{"compound": "rebonded SB-stepped Si(001)-2×1 surface (otherwise bare)", "system": "reaction H* + H* → H2(g) (recombinative desorption) at two neighbouring rebonded atoms at a step's foot (Si-H and Ge-H), 4.73 nm² surface cell", "method": "transition-state theory on RPBE//r²SCAN+rVV10", "remark": "r2SCAN+rVV10 missed its lab check on barriers; a structure isn't fully relaxed; the steps were kept buckled, though a level form with spins is lower in some methods", "log10 of the rate coefficient for crossing the barrier, in s⁻¹, at 400 °C": 1.6, "log10 of the rate coefficient for crossing the barrier, in s⁻¹, at 600 °C": 4.3, "log10 of the rate coefficient for crossing the barrier, in s⁻¹, at 800 °C": 6.1, "log10 of the rate coefficient for crossing the barrier, in s⁻¹, at 1000 °C": 7.3}
{"compound": "hydroxylated α-cristobalite SiO₂(101) (single silanols, 4.9 OH/nm²)", "system": "reaction O-H* + SiH2(NEt2)2 → O-SiH(NEt2)2* + H2 (first ligand exchange), 1.63 nm² supercell", "method": "transition-state theory on r²SCAN+rVV10", "remark": "this method missed its lab check on barriers", "decadic logarithm of the unimolecular rate constant (s⁻¹) for reaction of the adsorbed complex at 100 °C": -5.6, "decadic logarithm of the unimolecular rate constant (s⁻¹) for reaction of the adsorbed complex at 200 °C": -1.9, "decadic logarithm of the unimolecular rate constant (s⁻¹) for reaction of the adsorbed complex at 300 °C": 0.5, "decadic logarithm of the unimolecular rate constant (s⁻¹) for reaction of the adsorbed complex at 400 °C": 2.2}
{"compound": "otherwise clean Si(001)-(2×1) surface", "system": "reaction SiH2Cl* → SiHCl* + H* (decomposition of an adsorbed fragment; the group's H moves to a surface Si atom that is three or more bonds from its site, and its Si atom bonds to a surface Si atom that is two bonds from its site) at the two atoms of one dimer (Si-SiH2Cl and Si-Cl), 2.36 nm² surface cell", "method": "transition-state theory on RPBE//r²SCAN+rVV10", "remark": "r2SCAN+rVV10 missed its lab check on barriers; a bare dimer is flat rather than buckled in some state; a spin crossing wasn't calculated", "log10 of the rate coefficient for crossing the barrier, in s⁻¹, at 400 °C": 4.7, "log10 of the rate coefficient for crossing the barrier, in s⁻¹, at 600 °C": 6.6, "log10 of the rate coefficient for crossing the barrier, in s⁻¹, at 800 °C": 7.8, "log10 of the rate coefficient for crossing the barrier, in s⁻¹, at 1000 °C": 8.6}